r²SCAN predicts that Y6IrSe5 (C2/m) has an interband ε2 (3 eV) of 5.0 and an interband ε2 (5 eV) of 8.6.

r²SCAN+rVV10 predicts that Pt3Au3Te8 (R-3m, rhombohedral) has an interband ε2 (0.5 eV) of 48, an interband ε2 (0.75 eV) of 34, an interband ε2 (1 eV) of 27, an interband ε2 (1.25 eV) of 22, an interband ε2 (1.5 eV) of 18 and an interband ε2 (2 eV) of 14.

r²SCAN predicts that Ni4Rh4Ga (I4/mmm) has an interband ε2 (0.5 eV) of 170, an interband ε2 (0.75 eV) of 100, an interband ε2 (1 eV) of 66, an interband ε2 (1.25 eV) of 47, an interband ε2 (1.5 eV) of 36 and an interband ε2 (2 eV) of 22.

r²SCAN+rVV10 gives Ra4TeI5 (Immm, orthorhombic) an interband ε2 (3 eV) of 0.17 and an interband ε2 (5 eV) of 2.8.

r²SCAN gives Sr2Pd3Sn (R-3m, rhombohedral) an interband ε2 (3 eV) of 6.8 and an interband ε2 (5 eV) of 5.9.

r²SCAN gives HfTiRh (P4/nmm, tetragonal) an interband ε2 (3 eV) of 15 and an interband ε2 (5 eV) of 10.

r²SCAN gives RhPtCuIn (F-43m) an interband ε2 (0.5 eV) of 16, an interband ε2 (0.75 eV) of 22, an interband ε2 (1 eV) of 31, an interband ε2 (1.25 eV) of 29, an interband ε2 (1.5 eV) of 23 and an interband ε2 (2 eV) of 18.

r²SCAN predicts that Mo2CoB2 (Immm, orthorhombic) has an interband ε2 (3 eV) of 21 and an interband ε2 (5 eV) of 13.

r²SCAN predicts that V2Rh3Ir3 (Pmmm, orthorhombic) has an interband ε2 (0.5 eV) of 40, an interband ε2 (0.75 eV) of 61, an interband ε2 (1 eV) of 75, an interband ε2 (1.25 eV) of 72, an interband ε2 (1.5 eV) of 67 and an interband ε2 (2 eV) of 59.

r²SCAN predicts that AcReH9 (P6_3/mmc, hexagonal) has an interband ε2 (3 eV) of 2.1 and an interband ε2 (5 eV) of 1.8.

r²SCAN predicts that Mo2AlB2 (P4/mbm, tetragonal) has an interband ε2 (0.5 eV) of 15, an interband ε2 (0.75 eV) of 12, an interband ε2 (1 eV) of 11, an interband ε2 (1.25 eV) of 9.7, an interband ε2 (1.5 eV) of 7.4 and an interband ε2 (2 eV) of 15.

r²SCAN predicts that La2MgRuC (P4/mmm) has an interband ε2 (0.5 eV) of 29, an interband ε2 (0.75 eV) of 39, an interband ε2 (1 eV) of 28, an interband ε2 (1.25 eV) of 25, an interband ε2 (1.5 eV) of 29 and an interband ε2 (2 eV) of 15.

r²SCAN gives HfCuSn2 (P4/nmm, tetragonal) an interband ε2 (3 eV) of 21 and an interband ε2 (5 eV) of 10.

r²SCAN gives Ca2MoNi3P4 (P-4m2, tetragonal) an interband ε2 (3 eV) of 11 and an interband ε2 (5 eV) of 9.3.

r²SCAN gives Nb3In (P4/mmm, tetragonal) an interband ε2 (0.5 eV) of 54, an interband ε2 (0.75 eV) of 49, an interband ε2 (1 eV) of 46, an interband ε2 (1.25 eV) of 43, an interband ε2 (1.5 eV) of 35 and an interband ε2 (2 eV) of 30.

r²SCAN+rVV10 predicts that RhBi2 (C2/m, monoclinic) has an interband ε2 (0.5 eV) of 50, an interband ε2 (0.75 eV) of 37, an interband ε2 (1 eV) of 35, an interband ε2 (1.25 eV) of 25, an interband ε2 (1.5 eV) of 25 and an interband ε2 (2 eV) of 26.

r²SCAN predicts that CaNi4B4 (P4_2/n, tetragonal) has an interband ε2 (0.5 eV) of 65, an interband ε2 (0.75 eV) of 43, an interband ε2 (1 eV) of 31, an interband ε2 (1.25 eV) of 21, an interband ε2 (1.5 eV) of 14 and an interband ε2 (2 eV) of 14.

r²SCAN gives Ta2RhPt (Cmmm, orthorhombic) an interband ε2 (3 eV) of 16 and an interband ε2 (5 eV) of 13.

r²SCAN predicts that Ca3Ag3Au2 (P-62m, hexagonal) has an interband ε2 (0.5 eV) of 53, an interband ε2 (0.75 eV) of 34, an interband ε2 (1 eV) of 28, an interband ε2 (1.25 eV) of 31, an interband ε2 (1.5 eV) of 21 and an interband ε2 (2 eV) of 9.0.

r²SCAN+rVV10 gives Cs2SrInSb2 (Ibam, orthorhombic) an interband ε2 (0.5 eV) of 0.24, an interband ε2 (0.75 eV) of 0.44, an interband ε2 (1 eV) of 4.1, an interband ε2 (1.25 eV) of 7.1, an interband ε2 (1.5 eV) of 4.5 and an interband ε2 (2 eV) of 8.1.

r²SCAN+rVV10 predicts that Y3InO (Ama2) has an interband ε2 (3 eV) of 7.8 and an interband ε2 (5 eV) of 4.6.

r²SCAN predicts that Au2AgIn (I-4m2, tetragonal) has an interband ε2 (3 eV) of 5.0 and an interband ε2 (5 eV) of 4.0.

r²SCAN gives NbV2Mn3 (P4/mmm) an interband ε2 (0.5 eV) of 67, an interband ε2 (0.75 eV) of 53, an interband ε2 (1 eV) of 37, an interband ε2 (1.25 eV) of 35, an interband ε2 (1.5 eV) of 37 and an interband ε2 (2 eV) of 30.

r²SCAN gives Ca2Pd2P (Immm, orthorhombic) an interband ε2 (0.5 eV) of 1.3, an interband ε2 (0.75 eV) of 3.8, an interband ε2 (1 eV) of 7.5, an interband ε2 (1.25 eV) of 10, an interband ε2 (1.5 eV) of 8.6 and an interband ε2 (2 eV) of 21.